First-principles data

monoclinic lutetium(III) oxide, for T = 300 K | r²SCAN | median free path (heat carriers): 32 nm | median speed (heat carriers): 2.7 km/s | median lifetime (heat carriers): 11 ps
1:2 ordered perovskite barium magnesium tantalate, for T = 300 K | r²SCAN | median free path (heat carriers): 28 nm | median speed (heat carriers): 2.8 km/s | median lifetime (heat carriers): 11 ps
LiBaBS3 (P21/c), at 300 K | r²SCAN | median free path (heat carriers): 14 nm | median speed (heat carriers): 2.3 km/s | median lifetime (heat carriers): 5.4 ps
Ta₃N₅ (tantalum(V) nitride) (Cmcm), for T = 600 K | r²SCAN | median free path (heat carriers): 31 nm | median speed (heat carriers): 3.0 km/s | median lifetime (heat carriers): 10 ps